Computed values

gas-phase ion-pair formation e⁻ + Sn(iPr)(NMe2)2 → Sn(iPr)(NMe2)⁺ + NMe2⁻ + e⁻
functional: B2GP-PLYP-D3(BJ)//ωB97X-D3(BJ)
remark: not checked against measurements
0 K thermochemical limit for the reaction: 7.79 eV

the gas-phase dissociative ionization e⁻ + C3F8 → C2F5 + CF3⁺ + 2 e⁻, parent molecule: octafluoropropane
functional: B2GP-PLYP-D3(BJ)//ωB97X-D3(BJ)
remark: this method's mean absolute error is over its lab check's limit
0 K thermochemical limit for the reaction: 12.87 eV